First-principles data

With r2SCAN+rVV10, we obtain for a Cl atom (bonded to O of the surface) of reacted Cl2 (split into Cl (on O) and Cl (on Al)) on bare α-Al2O3(0001) (coverage 0.73 per nm²) (remark: other products may be lower) a r(Cl_ads–O_surf) of 1.69 Å and a height above the topmost non-hydrogen atom of the adsorbate-free surface of 1.6 Å.